Computed values

ZrSi2CGe2 (P3m1); RPBE; average DOS within approximately ±0.2 eV of the Fermi level: 0.437 states/eV per atom
cubic V6FePd (Pm-3); PBEsol; average DOS within approximately ±0.2 eV of the Fermi level: 0.806 states/eV per atom
cubic AuLiZn2 (Fm-3m); PBE; average DOS within approximately ±0.2 eV of the Fermi level: 0.258 states/eV per atom; ⟨v_F⟩: 12.49 10⁵ m/s; shear modulus (VRH average): 23.94 GPa; VRH Young's modulus: 65.54 GPa; elastic stiffness c11: 88.81 GPa; elastic stiffness c12: 80.64 GPa
zincblende tantalum carbide; r²SCAN+rVV10; average DOS within approximately ±0.2 eV of the Fermi level: 0.317 states/eV per atom; ⟨v_F⟩: 7.647 10⁵ m/s; shear modulus (VRH average): 91.85 GPa; VRH Young's modulus: 244.4 GPa; E − E_rocksalt: 533.2 meV/atom; vs measured: TaC (Fm-3m): shear modulus 221 GPa, Young's modulus 560 GPa
B1-molybdenum mononitride; PBEsol; average DOS within approximately ±0.2 eV of the Fermi level: 0.822 states/eV per atom
hexagonal Ti2AlN (P6_3/mmc), -2.4% (0001) biaxial strain; r2SCAN; average DOS within approximately ±0.2 eV of the Fermi level: 0.440 states/eV per atom
PtPdSi2 (Pmn21), +2.4% uniaxial strain along [100]; PBE; average DOS within approximately ±0.2 eV of the Fermi level: 0.240 states/eV per atom; ΔE vs. the undeformed cell: 3.179 meV/atom; σ (uniaxial, tension positive): 2.687 GPa
hexagonal Zr2NCl (P-6m2), lattice fixed to that of Ti2NCl; PBE; average DOS within approximately ±0.2 eV of the Fermi level: 0.301 states/eV per atom; ⟨v_F⟩: 4.700 10⁵ m/s
NbGeSb (P4/nmm), +3% uniaxial strain along [110]; r²SCAN+rVV10; average DOS within approximately ±0.2 eV of the Fermi level: 0.250 states/eV per atom
cubic copper monosulfide (F-43m); SCAN; average DOS within approximately ±0.2 eV of the Fermi level: 0.799 states/eV per atom; ⟨v_F⟩: 5.022 10⁵ m/s
hexagonal LaAg2 (P6/mmm), lattice fixed to that of LaCu2; WC; average DOS within approximately ±0.2 eV of the Fermi level: 0.575 states/eV per atom; ⟨v_F⟩: 5.734 10⁵ m/s
L12 Ni3Fe; PBEsol; average DOS within approximately ±0.2 eV of the Fermi level: 0.755 states/eV per atom; ⟨v_F⟩: 2.957 10⁵ m/s; spin polarization P close to the Fermi level: -57.85 %; maximum spin magnetic moment on a single atom: 2.917 μB; vs measured: ordered moment 2.97 μB (Cu3Au type (L1_2), for Fe, 298 K, neutron diffraction and magnetization)
tetragonal CaCu2Si2 (I4/mmm), at p = 4 GPa; PBEsol; average DOS within approximately ±0.2 eV of the Fermi level: 0.297 states/eV per atom
rock-salt ZrN (Fm-3m), +2% uniaxial strain along [111]; rSCAN; average DOS within approximately ±0.2 eV of the Fermi level: 0.316 states/eV per atom; ⟨v_F⟩: 10.45 10⁵ m/s
monoclinic PbGe3 (C2/m), lattice fixed to that of SnGe3; PBE; average DOS within approximately ±0.2 eV of the Fermi level: 0.129 states/eV per atom
orthorhombic BaFe2P2I2 (Immm), uniaxial strain ε = +1% along [100]; LDA (remark: doubtful); average DOS within approximately ±0.2 eV of the Fermi level: 0.449 states/eV per atom; spin polarization P close to the Fermi level: -8.67 %
MnP-type NiSi (Pnma), +0.5% uniaxial strain along [010]; PBEsol; average DOS within approximately ±0.2 eV of the Fermi level: 0.242 states/eV per atom; ΔE vs. the undeformed cell: 0.163 meV/atom; σ (uniaxial, tension positive): 0.530 GPa
orthorhombic LiRh3 (Imm2), +1.6% (100) biaxial strain; PBE; average DOS within approximately ±0.2 eV of the Fermi level: 0.917 states/eV per atom; ⟨v_F⟩: 3.977 10⁵ m/s; avg. in-plane stress (+ = tension): 5.352 GPa
beta-H2CoO2; PBE+D2; average DOS within approximately ±0.2 eV of the Fermi level: 0.892 states/eV per atom; spin polarization P close to the Fermi level: -100 %; maximum spin magnetic moment on a single atom: 2.556 μB
ZrSe2 (Fm-3m); LDA (remark: doubtful); average DOS within approximately ±0.2 eV of the Fermi level: 0.534 states/eV per atom
Heusler Co2MnSi; PBE; average DOS within approximately ±0.2 eV of the Fermi level: 0.311 states/eV per atom; ⟨v_F⟩: 5.070 10⁵ m/s; spin polarization P close to the Fermi level: 99.87 %; shear modulus (VRH average): 109.5 GPa; VRH Young's modulus: 281.9 GPa; elastic stiffness c11: 317.0 GPa
monoclinic HgPBr (Cm); LDA; average DOS within approximately ±0.2 eV of the Fermi level: 0.151 states/eV per atom; ⟨v_F⟩: 4.201 10⁵ m/s
tetragonal In2Cu (P4/mmm), at p = 20 GPa; PBE+D3(BJ); average DOS within approximately ±0.2 eV of the Fermi level: 0.292 states/eV per atom; relative enthalpy ΔH vs. the Fm-3m polymorph: 128.6 meV/atom
cubic HfSb (Pm-3m), lattice fixed to that of HfPb; PBE; average DOS within approximately ±0.2 eV of the Fermi level: 1.161 states/eV per atom; ⟨v_F⟩: 4.281 10⁵ m/s